{"compound": "wurtzite AlN", "space_group": "P6₃mc", "system": "Na in an interstitial position, q = +1, without phonon-carrier scattering, orientational average", "method": "HSE06 (partly with r2SCAN force constants) + T-matrix and Boltzmann transport", "remark": "the same calculation in r2SCAN missed its lab check on dopants that give free carriers; the defect's scattering is probably a little low", "k_L (300 K, defect conc. 1e17 cm⁻³) [W m-1 K-1]": 340, "k_L (300 K, defect conc. 1e18 cm⁻³) [W m-1 K-1]": 337, "lattice thermal conductivity κ_l (300 K, 1e19 defects/cm³) [W m-1 K-1]": 313, "lattice thermal conductivity at 300 K for a defect concentration of 1 × 10²⁰ cm⁻³ [W m-1 K-1]": 212, "lattice part of the thermal conductivity at 300 K with 1 × 10²¹ defects per cm³ [W m-1 K-1]": 91.1}
{"compound": "monoclinic HfO2", "space_group": "P21/c", "system": "vacancy on O's site, fourfold O site, charge +2, no free-carrier scattering, averaged over directions", "method": "PBEsol (partly with r2SCAN force constants) + T-matrix and Boltzmann transport", "remark": "the same calculation in r2SCAN missed its lab check on dopants that give free carriers; the defect's scattering is probably a little low; the host's anharmonic force constants fit less well than usual; a lower structure may have been missed; this charge state may not be the stable one", "k_L (300 K, defect conc. 1e17 cm⁻³) [W m-1 K-1]": 13.1, "k_L (300 K, defect conc. 1e18 cm⁻³) [W m-1 K-1]": 13.1, "lattice thermal conductivity κ_l (300 K, 1e19 defects/cm³) [W m-1 K-1]": 12.7, "lattice thermal conductivity at 300 K for a defect concentration of 1 × 10²⁰ cm⁻³ [W m-1 K-1]": 10.3, "lattice part of the thermal conductivity at 300 K with 1 × 10²¹ defects per cm³ [W m-1 K-1]": 5.44}